First-principles data

According to HISS, Ta3Mo3Al2C4 (space group P-3m1) has a volume of 13 Å³/atom.